Computed values

ilmenite-type ZnTiO3 (R-3), Co substituting for Zn, 1 in 8 by PBEsol+SOC → net spin moment of the cell 2.995 μB, largest spin moment on one atom 2.516 μB, largest orbital moment on one atom, in size 0.155 μB